Computed values

Q: What does optB88-vdW give for Co2FePd [P21/m]?
A: The density of states N(E) averaged over approximately E_F ± 0.2 eV is 1.098 states/eV per atom, the near-E_F spin polarization is -70.60 % and the largest single-site spin moment (m_max) is 2.573 Bohr magnetons.

Task: estimate the PW91 result for trimagnesium diantimonide [P-3m1] (remark: without LO-TO splitting).
Answer: highest optical phonon frequency at Γ 242 1/cm

Q: What does DFT-PBEsol give for Ga3Li [Pm-3m] (on the lattice of LiAl3)?
A: The density of states N(E) averaged over approximately E_F ± 0.2 eV is 0.341 states/eV per atom.

Q: What does SevenNet-l3i5 (machine-learned potential) give for Ge2NiPd [Pmn21] (-3% biaxial strain in the (001) plane)?
A: The V/N is 15.0 Å³ per atom.

Task: estimate the GFN1-xTB (tight binding) result for Pt3S6Se2Zr [P3m1] (remark: doubtful: it relaxed to a cell whose proportions differ from the given one's by over 8%).
Answer: calculated band gap E_g 0.00 eV

Task: estimate the PET-MAD-S 1.6 (machine-learned potential) result for alpha-titanium aluminium carbide 312 (+1% uniaxial strain along [11-20]).
Answer: strain-induced change in total energy 1.127 meV atom⁻¹ and σ (uniaxial, tension positive) 2.847 GPa

Task: estimate the DFT-PBEsol result for BaHfO7V2 [Imma].
Answer: calculated band gap E_g 0.00 eV

Q: What does DFT-r2SCAN give for PbFeO2 [P4/mmm]?
A: The total magnetic moment per atom is 0.91 μ_B/atom.

Task: estimate the DFT-r2SCAN result for rutile hafnium(IV) oxide (+3.6% uniaxial strain along [100], other dimensions held).
Answer: direction-averaged optical dielectric constant 4.351
In the lab, unstrained HfO2 (phase not stated) shows an electronic permittivity of 4 (refractive index squared).

Q: What does rev-vdW-DF2 give for Mo2S8TaW [P3m1] (on the lattice of TaWMo2Se8)?
A: The mean nearest-neighbour distance is 2.463 angstrom and the mean bond length between the S site and its 3 nearest neighbours is 2.463 angstrom.

Task: estimate the DFT (LDA) result for AgCl5Li4 [R-3m] (+1% uniaxial strain along [11-20]).
Answer: calculated band gap E_g 3.45 eV

Q: What does DFT-PBE give for manganese mononitride [I-4m2]?
A: The lattice parameter a is 3.034 angstrom, the unit-cell edge length c is 4.322 angstrom, the ρ_calc is 5.754 g/cm³, the mean nearest-neighbour distance is 1.863 angstrom, the minimum first-shell distance around Mn is 1.863 angstrom and the longest Mn–X distance (X = first-shell neighbor) is 1.863 angstrom.

Task: estimate the PET-OMAD-S (machine-learned potential) result for CdHgSSe [P3m1].
Answer: formation enthalpy -0.39 eV/atom

Task: estimate the PBE+D3(BJ) result for SmSI-type hafnium chloronitride (+1.5% biaxial strain in the (0001) plane).
Answer: strain-induced change in total energy 5.782 meV atom⁻¹ and average in-plane stress (tensile positive) 3.673 GPa

Q: What does DFT-PBE give for Ba2O9PbSn3 [P4/mmm] (at 5 GPa)?
A: The V/N is 13.9 Å³ per atom.

Task: estimate the SevenNet-l3i5 (machine-learned potential) result for NbO6Sr2Zr [P4/mmm].
Answer: minimum optical phonon frequency ω_min at the Γ point (imaginary modes negative) -36.36 1/cm